amorphous oxide with a metal composition of In:Ga:Zn = 2:3:1, O atom (bonded to 2 In and 2 Ga; 3.06 Å from the defect) at interstitial H (charge -1; as a hydroxyl; nearest metals Zn at 2.2 Å, In at 2.4 Å, In at 2.6 Å, In at 2.8 Å and Ga at 3.3 Å) by HSE06 on r²SCAN geometries (remark: such values missed their lab check; a learned potential made the glass; metals trap two of the electrons, and in HSE06 such forms are almost never as stable as charge +1) -> quadrupole coupling C_Q of ¹⁷O 3.47 MHz
amorphous oxide with a metal composition of In:Ga:Zn = 1:4:1, O atom (bonded to 3 Ga; 2.77 Å from the defect) at an O vacancy holding one H (charge -1; as H on metal; the missing O was bonded to 3 Ga; nearest metals Ga at 1.6 Å, Ga at 1.7 Å, Ga at 2.1 Å, Ga at 3.4 Å and Ga at 3.5 Å) by LAK on r²SCAN geometries (remark: such values missed their lab check; a learned potential made the glass; metals trap two of the electrons, and in HSE06 such forms are almost never as stable as charge +1) -> quadrupole coupling C_Q of ¹⁷O 4.79 MHz
amorphous In-Zn mixed oxide with a molar In-to-Zn ratio of 5:1, O atom (bonded to 4 In; 3.44 Å from the defect) at interstitial H (charge +1; as a hydroxyl; nearest metals Zn at 2.5 Å, In at 2.6 Å, In at 2.7 Å, In at 2.9 Å and In at 3.1 Å) by LAK on r²SCAN geometries (remark: such values missed their lab check; a learned potential made the glass) -> quadrupole coupling C_Q of ¹⁷O -2.12 MHz
amorphous In-Ga mixed oxide with a molar In-to-Ga ratio of 1:2, O atom (bonded to 3 Ga; to 4 Ga without the defect; 1.68 Å from the defect) at an O vacancy (charge +2; the missing O was bonded to 3 Ga; nearest metals Ga at 1.9 Å, Ga at 2.2 Å, Ga at 2.6 Å, In at 2.8 Å and Ga at 3.1 Å) by HSE06 on r²SCAN geometries (remark: such values missed their lab check; a learned potential made the glass; includes a lasting rearrangement of the glass) -> quadrupole coupling C_Q of ¹⁷O 6.14 MHz
amorphous Ga-Zn mixed oxide with a molar Ga-to-Zn ratio of 2:1, O atom (of a hydroxyl; neighbours Ga at 1.88 Å (which has 5 O), Zn at 2.01 Å (3 O); H at 0.969 Å; 0.97 Å from the defect) at interstitial H (charge -1; as a hydroxyl; nearest metals Ga at 2.4 Å, Zn at 2.5 Å, Zn at 3.1 Å, Ga at 3.1 Å and Zn at 3.2 Å) by LAK on r²SCAN geometries (remark: such values missed their lab check; a learned potential made the glass; it may ionize in a larger cell; metals trap two of the electrons) -> quadrupole coupling C_Q of ¹⁷O -7.12 MHz, field-gradient asymmetry η 0.68
amorphous Ga-Zn oxide (Ga:Zn = 5:1), O atom (bonded to 2 Ga and 1 Zn; to 3 Ga and 1 Zn without the defect; 3.11 Å from the defect) at an O vacancy holding one H (charge +1; as H on metal; the missing O was bonded to 3 Ga; nearest metals Ga at 1.8 Å, Ga at 2.3 Å, Ga at 3.1 Å, Zn at 3.1 Å and Ga at 3.5 Å) by HSE06 on r²SCAN geometries (remark: such values missed their lab check; a learned potential made the glass) -> quadrupole coupling C_Q of ¹⁷O 6.17 MHz
amorphous oxide with a metal composition of In:Ga:Zn = 5:1:3, O atom (bonded to 3 In and 1 Zn; 3.56 Å from the defect) at interstitial H (charge -1; as H on metal; nearest metals In at 2.0 Å, In at 2.0 Å, Zn at 2.6 Å, Zn at 3.0 Å and Ga at 3.2 Å) by r²SCAN (remark: such values missed their lab check; a learned potential made the glass; usually not the lowest form at this charge) -> quadrupole coupling C_Q of ¹⁷O 2.33 MHz, field-gradient asymmetry η 0.73
amorphous In-Ga oxide (In:Ga = 2:1), O atom (bonded to 4 In at 2.12 to 2.23 Å), defect-free, quenched sample 5 by r²SCAN (remark: such values missed their lab check; a learned potential made the glass; the sign means little, as η is near 1) -> quadrupole coupling C_Q of ¹⁷O -1.55 MHz, field-gradient asymmetry η 0.99